Simulation summary

1. gaseous NbCl4(NHtBu), name: (tert-butylamido)tetrachloroniobium: ωB97M-V//ωB97X-D3(BJ) Nb 4d weight in the excess-electron MO of the relaxed anion 73 %, Cl 3p weight in the excess-electron MO of the relaxed anion 17 %, contribution from outside the free atoms' occupied shells to the extra electron's orbital in the optimised anion 6 %, excess-electron orbital RMS radius (optimised anion) 1.6 Å